Computed values

Q: What does rev-vdW-DF2 give for the Ru(CF3C(O)CC(CF3)O) adspecies on (0001)-oriented Ru?
A: The shortest bond from adsorbate Ru to surface Ru is 2.31 Å, the shortest bond from adsorbate C to surface Ru is 2.08 Å, the shortest bond from adsorbate O to surface Ru is 2.00 Å, the Ru-O bond length within the adsorbate is 1.91 Å, the longest O-C bond length within the adsorbate is 1.38 Å and the longest C-C bond length within the adsorbate is 1.54 Å.